| formula | symmetry | system | theory | work function φ [eV] |
|---|---|---|---|---|
| Zr2GaN | R3m | (11-20) surface, 9.7 Å film | DFT (LDA) | 3.27 |